Simulation summary

Q: What does ωB97X-D3(BJ) give for the first-order saddle point on the gas-phase protolysis pathway from BBr(NH2)2 + NH3 to B(NH2)3 + HBr (on the singlet surface)?
A: The bond-breaking B···Br distance is 2.63 angstrom, the Mayer bond order of the breaking B–Br bond is 0.57, the bond-breaking H···N distance is 1.04 angstrom, the Mayer bond order of the breaking H–N bond is 0.86, the B-N distance (forming bond) is 1.59 angstrom and the Mayer bond order of the incipient B···N bond is 0.89.